1. Si(100)-(2×1):H with one H bonded to each Si of every dimer, band of the symmetric C-H stretch of CH2 bonded to C and Si (mixed with the C-H stretch of CH2 bonded to two C; one mode per cell) at the reacting site after the step Si-H* + Si(nPr)(OMe)3 → Si-Si(nPr)(OMe)2* + MeOH, 1.2 nm² cell: rev-vdW-DF2 (remark: the product may have lower forms) ⟨d⟩ of the stretching bonds 1.107 Å
2. amorphous SiO₂ with a surface OH density of 4.1 nm⁻², band of the antisymmetric N-C stretch of CH3 bonded to N (mixed with the rock of CH3 bonded to N; one mode per cell) at the reacting site before the step O-H* + O-Hf(C5H5)(NMe2)2* → (O)2Hf(C5H5)(NMe2)* + HNMe2 (earlier: HfCp(NMe2)3 binds at O-H and loses NMe2 as HNMe2), 1.5 nm² cell: DFT (PBEsol) (remark: one small patch, and a learned potential made the glass) ⟨d⟩ of the stretching bonds 1.448 Å
3. clean α-Al₂O₃(0001) surface, band of the antisymmetric N-C stretch of CH3 bonded to N (mixed with the skeletal bend at Al bonded to N and three O; one mode per cell) at the reacting site after the step SiMe3(NMe2) → SiMe3* + NMe2*, 1.4 nm² cell: DFT (PBEsol) (remark: the product may have lower forms) ⟨d⟩ of the stretching bonds 1.441 Å
4. hydroxylated m-HfO₂(-111) with 2.3 terminal and 2.3 bridging OH groups per nm², band of the symmetric N-C stretch of CH3 bonded to N (mixed with the rock of CH3 bonded to N; one mode per cell) at the reacting site after the step O-H* + SiMe2(NMe2)2 → O-SiMe2(NMe2)* + HNMe2, 1.3 nm² cell: DFT (PBEsol) (remark: the product may have lower forms) ⟨d⟩ of the stretching bonds 1.480 Å
5. β-Si3N4(0001) with 6.0 NH2 and 6.0 NH per nm², band of the C-C stretch of CH3 bonded to C (mixed with the wag of CH2 bonded to C and Si; one mode per cell) at the reacting site after the step N-H* + Si(nPr)Cl3 → N-Si(nPr)Cl2* + HCl, 1.5 nm² cell: r2SCAN+rVV10 (remark: the product may have lower forms) ⟨d⟩ of the stretching bonds 1.523 Å, Cartesian interatomic force constant along the bond 18.3 eV/Å², share of the assigned vibration in the band 50 %